DFT results

formula  case  method  remark  initial-state ΔBE(Ga 1s) vs. the Ga mean in the defect-free film [eV]  ΔEB(Ga 1s, initial state) with respect to the same site in the defect-free cell [eV]
a-InGaZnO4 at a low density of 5.53 g/cm³  Ga atom (bonded to 4 O; to 5 O without the defect; 2.98 Å from the defect) at interstitial H (charge -1; as a hydroxyl; nearest metals Ga at 2.3 Å, Ga at 2.4 Å, Ga at 3.0 Å, Ga at 3.0 Å and Ga at 3.1 Å)  r²SCAN  not checked against measurements; a learned potential made the glass; metals trap two of the electrons, and in HSE06 such forms are almost never as stable as charge +1; includes a lasting rearrangement of the glass; without the cell's charged background, about 0.2 eV higher per unit of positive charge; with the core hole its sign may differ  0.63  0.26